Calculated properties

At the hybrid DFT (HSE06) level, Zr on La's site in hexagonal La2O3 [P-3m1] (charge 0, spin 1/2, about Cs symmetry, nucleus: La with 7 O at 2.36 to 2.69 Å, 4.02 Å from the atom with the most spin, mean of 2 alike) (remark: hardly checked against measurements for such a metal; this charge is never the stable one; the isotropic part lacks core polarization) shows an isotropic HFCC for lanthanum-139 of 12.9 MHz and a ¹³⁹La dipolar hyperfine term A_dip (A∥ = A_iso + 2A_dip) of 0.62 MHz.